DFT-r2SCAN run on NiSi [Pnma], free-standing 1.84 nm thick (010) film, 11 atomic layers, with 3.5 O atoms/nm² adsorbed in an ordered layer on the top face finished: z(O) − z(highest film atom) = 0.98 angstrom, minimum distance between adsorbed O and its nearest Si neighbor = 1.71 angstrom